DFT results

* polar Pca2₁ orthorhombic HfO₂, polar-phase (011) in-plane lattice, ε_∥ = 0%, this phase in its lowest-energy epitaxial orientation: r2SCAN+rVV10 effective coordination number of Hf 6.8, mean bond length of Hf 2.132 Å, effective coordination number of O 3.4, mean bond length of O 2.131 Å